Calculated properties

MnPtTe₂ (P3̄m1) was studied in MACE-MPA-0 (machine-learned potential), where its formation energy from the elements equals -0.19 eV per atom.
Within r2SCAN, BaFe2HfO6 (P4/mmm) is found to have a formation energy from the elements of -2.20 eV per atom.
Within PET-OMAD-S (machine-learned potential), a 2D slab of TiSSe is found to have a formation energy from the elements of -1.24 eV per atom.
Li₂VFeS₄ (C2/m) was studied in PBEsol, where its formation energy from the elements equals -0.96 eV per atom.
A 2D slab of Mg₃Pb₂SiCl₁₈ was studied in PET-MAD-S 1.6+D3(BJ) (machine-learned potential), where its formation energy from the elements equals -1.42 eV per atom.
Within LDA, In₂GaAs₃ (P3m1) (remark: doubtful: it includes the strain energy of another functional's geometry) is found to have a formation energy from the elements of -0.21 eV per atom.
Within MACE-MPA-0 (machine-learned potential), YPdTlO₄ (I4mm) is found to have a formation energy from the elements of -1.61 eV per atom.
Within vdW-DF-C09, Sr2SO (P4/mmm) is found to have a formation energy from the elements of -2.58 eV per atom.
Within WC, Ag₄Se₃ (R3̄m) (remark: doubtful: it includes the strain energy of another functional's geometry) is found to have a formation energy from the elements of 0.07 eV per atom.
Within PET-MAD-S 1.6 (machine-learned potential), AuInS₂ (P3m1) is found to have a formation energy from the elements of -0.35 eV per atom.
LiCuIn₂Te₄ (I4̄) was studied in r2SCAN, where its formation energy from the elements equals -0.57 eV per atom.
Within RPBE, ReSSe (R3m) (remark: doubtful: it includes the strain energy of another functional's geometry) is found to have a formation energy from the elements of -0.05 eV per atom.